Computed values

We ran rev-vdW-DF2 on HCHO on the Ir(111) surface at a hexafluoroacetylacetonate precoverage of 1.9 nm⁻² (1.61 nm² cell, hfac: hexafluoroacetylacetonate) and found that its shortest interfacial C–Ir bond, adsorbate C to surface Ir is 2.11 Å, its shortest interfacial O–Ir bond, adsorbate O to surface Ir is 2.17 Å, its length of the C–H bond in the adsorbed state is 1.10 Å and its length of the C–O bond in the adsorbed state is 1.42 Å.